First-principles data

Formula & System & Theory & Remark & Result \\
\hline
Si-C scission of SiF$_{3}$-CH$_{2}$Cl by HF$_{2}$⁻ in water, modelling a low-k film before or after plasma exposure & 3 additional explicit water molecules, 1 M etchant, associative mechanism & ωB97M-V/C-PCM//B3LYP-D4 & this method missed its lab check; the change with temperature is unreliable & log10 of the Eyring rate constant per bond (s⁻¹) at 80 °C and 1 M etchant 0.1 \\
the aqueous cleavage of the Si-O bond of Si(CH3)(OH)2-OH (a cluster model of a low-k organosilicate) by water & 3 further explicit waters, in pure water, associative path & DLPNO-CCSD(T)/CBS//B3LYP-D4 plus ωB97M-V/SMD solvation & this method missed its lab check; the change with temperature is unreliable & per-bond log10 TST rate (rate in s⁻¹) in water alone at T = 80 °C -6.8; per-bond log10 TST rate (rate in s⁻¹) in water alone at T = 160 °C -5.0 \\